With DFT-r2SCAN, we obtain for the (10-1) surface of FeNi3Ge4 (Pm) a surface energy γ of 1.5 J/m^2.
Calculations on LiMn2NbO6 (Pbcn) with a learned potential, on a structure that the potential relaxed and DFT didn't yield a volume after relaxation with a machine-learning interatomic potential instead of DFT of 10.84 Å3/atom, a formation energy from a machine-learning potential on its own relaxed structure without DFT relaxation of -2.333 eV atom⁻¹ and a MLIP energy above competing phases (MLIP-relaxed structure, no DFT relaxation) of 90 meV/atom.